Computed values

Task: estimate the r2SCAN meta-GGA result for pyrochlore Gd<sub>2</sub>Zr<sub>2</sub>O<sub>7</sub>.
Answer: DOS effective mass m<sub>d</sub>* of the conduction band 0.79 m_0, N<sub>C</sub> (300 K) 1.8e+19 cm⁻³, energy difference from the first conduction band to the next with the same spin 0.83 eV, effective mass of a hole (m*<sub>h</sub>) 1.6 m_0, effective hole mass for density of states calculations 1.8 m_0 and N<sub>V</sub> (300 K) 6.3e+19 cm⁻³